First-principles data

Q: What does PBEsol give for C1 La1 Mo2 Si2 (space group P4/mmm)?
A: The volume is 16.0 Å³ per atom.